DFT results

| compound | symmetry | theory | static dielectric constant |
|---|---|---|---|
| Ho2Te4O11 | C2/c, no. 15 | r²SCAN | 22.3 |
| Al7InN8 | Cm, no. 8 | r²SCAN | 8.6 |
| WMo3Te2Se6 | P3m1 | r²SCAN and r²SCAN+rVV10 | 14.2 |
| CaYO4B | Pnma, no. 62 | r²SCAN | 10.1 |
| Ta7GdO19 | P-6c2, no. 188 | r²SCAN and HSE06 | 37.9 |
| β-WSi2 | - | r²SCAN | 50.8 |
| PtGeTe | P213, no. 198 | r²SCAN | 32.8 |
| SrSe2 | I4/mcm, no. 140 | r²SCAN and r²SCAN+rVV10 | 10.1 |
| InYSe2 | R-3m, no. 166 | r²SCAN and r²SCAN+rVV10 | 29.8 |
| SnMgBa2S5 | Cmc21, no. 36 | r²SCAN and r²SCAN+rVV10 | 12.4 |
| BeGeAsP | Cc, no. 9 | r²SCAN | 11.5 |
| Li6CoO4 | P42/nmc | r²SCAN+U and HSE06 | 8.5 |